{"formula": "a-In–Ga–Zn–O with cation ratio In:Ga:Zn = 5:1:6", "case": "O atom (neighbours Zn at 1.96 Å (which has 4 O), Zn at 2.02 Å (4 O), Zn at 2.08 Å (3 O), In at 2.26 Å (6 O); 2.35 Å from the defect) at an O vacancy (charge 0; the missing O was bonded to 4 Zn; nearest metals Zn at 1.6 Å, Zn at 1.6 Å, Zn at 1.7 Å, Zn at 2.1 Å and Ga at 3.5 Å)", "xc": "HSE06 on r2SCAN geometries", "remark": "such values missed their lab check; a learned potential made the glass", "electric quadrupole coupling constant C_Q of the O-17 nucleus [MHz]": -1.53, "quadrupolar asymmetry parameter ηQ": 0.60}
{"formula": "glassy In2O3", "case": "O atom (bonded to 3 In at 2.06 to 2.16 Å), quenched structure 5, no defects", "xc": "HSE06 on r2SCAN geometries", "remark": "such values missed their lab check; a learned potential made the glass", "electric quadrupole coupling constant C_Q of the O-17 nucleus [MHz]": 4.94}
{"formula": "amorphous In-Zn oxide (In:Zn = 5:1)", "case": "O atom (bonded to 4 In; 3.35 Å from the defect) at an O vacancy (charge 0; the missing O was bonded to 1 In and 2 Zn; nearest metals Zn at 1.6 Å, Zn at 1.6 Å, In at 1.8 Å, In at 3.1 Å and In at 3.6 Å)", "xc": "r²SCAN", "remark": "such values missed their lab check; a learned potential made the glass", "electric quadrupole coupling constant C_Q of the O-17 nucleus [MHz]": 2.41, "quadrupolar asymmetry parameter ηQ": 0.67}
{"formula": "a-In–Ga–Zn–O with cation ratio In:Ga:Zn = 3:1:1", "case": "O atom (bonded to 2 In, 1 Ga and 1 Zn at 1.99 to 2.50 Å), quenched structure 6, no defects", "xc": "HSE06 on r2SCAN geometries", "remark": "such values missed their lab check; a learned potential made the glass", "electric quadrupole coupling constant C_Q of the O-17 nucleus [MHz]": -2.30}
{"formula": "glassy Ga2O3", "case": "O atom (bonded to 3 Ga; 2.88 Å from the defect) at interstitial H (charge -1; as H on metal; nearest metals Ga at 1.5 Å, Ga at 2.6 Å, Ga at 3.4 Å, Ga at 3.4 Å and Ga at 3.5 Å)", "xc": "HSE06 on r2SCAN geometries", "remark": "such values missed their lab check; a learned potential made the glass; usually not the lowest form at this charge", "electric quadrupole coupling constant C_Q of the O-17 nucleus [MHz]": 4.19}
{"formula": "a-In–Ga–Zn–O with cation ratio In:Ga:Zn = 3:2:1", "case": "O atom (bonded to 1 In and 2 Ga; 2.89 Å from the defect) at an O vacancy (charge +2; the missing O was bonded to 1 In and 2 Ga; nearest metals Ga at 1.7 Å, In at 2.4 Å, Ga at 2.9 Å, Ga at 3.0 Å and In at 3.4 Å)", "xc": "LAK on r2SCAN geometries", "remark": "such values missed their lab check; a learned potential made the glass; includes a lasting rearrangement of the glass", "electric quadrupole coupling constant C_Q of the O-17 nucleus [MHz]": 4.70}
{"formula": "a-In–Ga–Zn–O with cation ratio In:Ga:Zn = 2:1:3", "case": "O atom (bonded to 4 Zn at 1.92 to 1.98 Å), quenched structure 7, no defects", "xc": "r²SCAN", "remark": "such values missed their lab check; a learned potential made the glass; the sign means little, as η is near 1", "electric quadrupole coupling constant C_Q of the O-17 nucleus [MHz]": -1.61, "quadrupolar asymmetry parameter ηQ": 0.91}
{"formula": "amorphous In-Ga-Zn oxide (In:Ga:Zn = 4:1:1)", "case": "O atom (bonded to 3 In; 2.78 Å from the defect) at an O vacancy holding one H (charge +1; as H on metal; the missing O was bonded to 4 In; nearest metals In at 2.1 Å, In at 2.3 Å, In at 2.5 Å, In at 2.6 Å and Ga at 3.3 Å)", "xc": "LAK on r2SCAN geometries", "remark": "such values missed their lab check; a learned potential made the glass", "electric quadrupole coupling constant C_Q of the O-17 nucleus [MHz]": 5.32}
{"formula": "amorphous oxide of In and Ga in the atomic ratio 2:1", "case": "O atom (bonded to 3 In and 1 Ga at 1.92 to 2.46 Å), quenched structure 4, no defects", "xc": "HSE06 on r2SCAN geometries", "remark": "such values missed their lab check; a learned potential made the glass", "electric quadrupole coupling constant C_Q of the O-17 nucleus [MHz]": -2.10}
{"formula": "amorphous oxide of In and Zn in the atomic ratio 1:2", "case": "O atom (of a hydroxyl; neighbours Zn at 1.97 Å (which has 4 O), Zn at 2.02 Å (4 O), Zn at 2.14 Å (4 O); H at 0.969 Å; 0.97 Å from the defect) at interstitial H (charge -1; as a hydroxyl; nearest metals Zn at 2.5 Å, Zn at 2.6 Å, Zn at 2.7 Å, Zn at 2.8 Å and Zn at 2.9 Å)", "xc": "r²SCAN", "remark": "such values missed their lab check; a learned potential made the glass; it may ionize in a larger cell; metals trap two of the electrons, and in HSE06 such forms are almost never as stable as charge +1; includes a lasting rearrangement of the glass", "electric quadrupole coupling constant C_Q of the O-17 nucleus [MHz]": -6.78, "quadrupolar asymmetry parameter ηQ": 0.12}
{"formula": "amorphous oxide of Ga and Zn in the atomic ratio 2:1", "case": "O atom (bonded to 1 Ga and 2 Zn; 2.62 Å from the defect) at interstitial H (charge +1; as a hydroxyl; nearest metals Ga at 2.4 Å, Ga at 2.6 Å, Zn at 2.6 Å, Ga at 2.6 Å and Zn at 3.2 Å)", "xc": "HSE06 on r2SCAN geometries", "remark": "such values missed their lab check; a learned potential made the glass; the sign means little, as η is near 1", "electric quadrupole coupling constant C_Q of the O-17 nucleus [MHz]": -3.33}
{"formula": "a-In–Ga–Zn–O with cation ratio In:Ga:Zn = 10:1:1", "case": "O atom (bonded to 4 In at 2.09 to 2.60 Å), quenched structure 6, no defects", "xc": "r²SCAN", "remark": "such values missed their lab check; a learned potential made the glass", "electric quadrupole coupling constant C_Q of the O-17 nucleus [MHz]": -2.21, "quadrupolar asymmetry parameter ηQ": 0.59}
{"formula": "amorphous oxide of Ga and Zn in the atomic ratio 1:1", "case": "O atom (bonded to 1 Ga and 2 Zn; 2.69 Å from the defect) at an O vacancy with one H 4.0 Å away (charge -1; as H on metal; the missing O was bonded to 2 Ga and 2 Zn; the metals nearest to the vacant site are Ga at 1.3 Å, Zn at 1.8 Å, Zn at 2.1 Å, Zn at 3.2 Å and Zn at 3.4 Å)", "xc": "HSE06 on r2SCAN geometries", "remark": "such values missed their lab check; a learned potential made the glass; metals trap two of the electrons", "electric quadrupole coupling constant C_Q of the O-17 nucleus [MHz]": 4.93}
{"formula": "amorphous Ga-Zn oxide (Ga:Zn = 1:2)", "case": "O atom (bonded to 1 Ga and 2 Zn; 3.85 Å from the defect) at an O vacancy holding two H (charge 0; as two H on metals; the missing O was bonded to 1 Ga and 3 Zn; nearest metals Ga at 1.7 Å, Zn at 2.2 Å, Zn at 2.4 Å, Zn at 2.5 Å and Zn at 3.3 Å)", "xc": "r²SCAN", "remark": "such values missed their lab check; a learned potential made the glass; includes a lasting rearrangement of the glass", "electric quadrupole coupling constant C_Q of the O-17 nucleus [MHz]": 5.16, "quadrupolar asymmetry parameter ηQ": 0.74}
{"formula": "a-In–Ga–Zn–O with cation ratio In:Ga:Zn = 3:1:2", "case": "O atom (bonded to 3 In and 1 Zn; 2.42 Å from the defect) at an O vacancy (charge +2; the missing O was bonded to 2 In and 1 Zn; nearest metals Zn at 2.2 Å, In at 2.6 Å, In at 2.6 Å, Zn at 2.9 Å and In at 3.1 Å)", "xc": "HSE06 on r2SCAN geometries", "remark": "such values missed their lab check; a learned potential made the glass", "electric quadrupole coupling constant C_Q of the O-17 nucleus [MHz]": -1.41}
{"formula": "amorphous oxide of In and Ga in the atomic ratio 1:5", "case": "O atom (bonded to 1 In and 2 Ga at 1.88 to 2.07 Å), quenched structure 5, no defects", "xc": "HSE06 on r2SCAN geometries", "remark": "such values missed their lab check; a learned potential made the glass", "electric quadrupole coupling constant C_Q of the O-17 nucleus [MHz]": 5.52}
{"formula": "amorphous Ga-Zn oxide (Ga:Zn = 5:1)", "case": "O atom (bonded to 3 Ga at 1.86 to 1.93 Å) (the higher in coupling of 2 such), defect-free, quenched sample 7", "xc": "r²SCAN", "remark": "such values missed their lab check; a learned potential made the glass", "electric quadrupole coupling constant C_Q of the O-17 nucleus [MHz]": 4.88, "quadrupolar asymmetry parameter ηQ": 0.50}
{"formula": "a-In–Ga–Zn–O with cation ratio In:Ga:Zn = 1:3:6", "case": "O atom (bonded to 1 In, 1 Ga and 2 Zn at 1.94 to 2.20 Å), quenched structure 8, no defects", "xc": "r²SCAN", "remark": "such values missed their lab check; a learned potential made the glass", "electric quadrupole coupling constant C_Q of the O-17 nucleus [MHz]": 1.98, "quadrupolar asymmetry parameter ηQ": 0.42}
{"formula": "amorphous oxide of In and Zn in the atomic ratio 2:1", "case": "O atom (bonded to 3 In and 1 Zn; 2.79 Å from the defect) at interstitial H (charge -1; as a hydroxyl; nearest metals Zn at 2.4 Å, In at 2.5 Å, Zn at 2.8 Å, Zn at 2.8 Å and Zn at 2.9 Å)", "xc": "r²SCAN", "remark": "such values missed their lab check; a learned potential made the glass; it may ionize in a larger cell; metals trap two of the electrons, and in HSE06 such forms are almost never as stable as charge +1; includes a lasting rearrangement of the glass", "electric quadrupole coupling constant C_Q of the O-17 nucleus [MHz]": 2.66, "quadrupolar asymmetry parameter ηQ": 0.52}
{"formula": "amorphous oxide of In and Ga in the atomic ratio 1:2", "case": "O atom (bonded to 1 In and 2 Ga; to 2 In and 2 Ga without the defect; 2.13 Å from the defect) at an O vacancy holding one H (charge +1; as H on metal; the missing O was bonded to 1 In and 2 Ga; nearest metals Ga at 1.9 Å, In at 2.2 Å, Ga at 2.3 Å, Ga at 3.1 Å and Ga at 3.7 Å)", "xc": "HSE06 on r2SCAN geometries", "remark": "such values missed their lab check; a learned potential made the glass", "electric quadrupole coupling constant C_Q of the O-17 nucleus [MHz]": 6.69}
{"formula": "amorphous oxide of In and Ga in the atomic ratio 3:1", "case": "O atom (bonded to 2 In and 1 Ga at 1.90 to 2.18 Å) (the lower in coupling of 2 such), quenched structure 8, no defects", "xc": "HSE06 on r2SCAN geometries", "remark": "such values missed their lab check; a learned potential made the glass; the sign means little, as η is near 1", "electric quadrupole coupling constant C_Q of the O-17 nucleus [MHz]": 3.15}
{"formula": "a-In–Ga–Zn–O with cation ratio In:Ga:Zn = 1:4:1", "case": "O atom (of a hydroxyl; neighbours Ga at 1.93 Å (which has 5 O), Zn at 1.99 Å (3 O), In at 2.45 Å (5 O); H at 0.999 Å; 1.0 Å from the defect) at interstitial H (charge -1; as a hydroxyl; nearest metals Ga at 2.4 Å, Zn at 2.5 Å, Ga at 2.8 Å, In at 2.8 Å and Zn at 3.0 Å)", "xc": "HSE06 on r2SCAN geometries", "remark": "such values missed their lab check; a learned potential made the glass; metals trap two of the electrons, and in HSE06 such forms are almost never as stable as charge +1; the sign means little, as η is near 1", "electric quadrupole coupling constant C_Q of the O-17 nucleus [MHz]": 4.70, "quadrupolar asymmetry parameter ηQ": 0.95}
{"formula": "a-In–Ga–Zn–O with cation ratio In:Ga:Zn = 2:3:1", "case": "O atom (bonded to 2 In, 1 Ga and 1 Zn; 3.61 Å from the defect) at interstitial H (charge -1; as a hydroxyl; nearest metals Zn at 2.4 Å, Ga at 2.6 Å, In at 2.7 Å, In at 2.8 Å and Ga at 3.0 Å)", "xc": "r²SCAN", "remark": "such values missed their lab check; a learned potential made the glass; it may ionize in a larger cell; metals trap two of the electrons, and in HSE06 such forms are almost never as stable as charge +1", "electric quadrupole coupling constant C_Q of the O-17 nucleus [MHz]": 2.24, "quadrupolar asymmetry parameter ηQ": 0.81}
{"formula": "amorphous Ga-Zn oxide (Ga:Zn = 1:5)", "case": "O atom (bonded to 1 Ga and 2 Zn at 1.84 to 1.91 Å), defect-free, quenched sample 4", "xc": "HSE06 on r2SCAN geometries", "remark": "such values missed their lab check; a learned potential made the glass", "electric quadrupole coupling constant C_Q of the O-17 nucleus [MHz]": 5.54}